{"compound": "ZrCuNi3Ga", "space_group": "R3m", "method": "PET-OMat-S (machine-learned potential)", "Debye temperature from elastic constants [K]": 365.2}
{"compound": "cubic Cu2 Se1", "space_group": "Pn-3m, no. 224", "method": "hybrid DFT (HSE06)", "volumetric mass density [g/cm³]": 4.745, "average nearest-neighbour interatomic distance [Å]": 2.271, "lattice constant a [Å]": 5.244, "average distance from the Se site to its 4 nearest neighbors [Å]": 2.271, "observed": "Cu2 Se1 (berzelianite, Fm-3m): density = 6.835 g/cm³ (X-ray)"}
{"compound": "tetragonal Au1 Pd2 Sc1", "space_group": "P4/mmm, no. 123", "method": "DFT (r2SCAN)", "formation energy from the elements [eV per atom]": -0.88}
{"compound": "SrNa6F8", "space_group": "R-3", "method": "DFT (PBEsol)", "G_Hill [GPa]": 12.15, "Young's modulus (Voigt–Reuss–Hill average) [GPa]": 33.38, "C11 [GPa]": 75.31, "C12 [GPa]": 40.11, "C13 [GPa]": 27.88}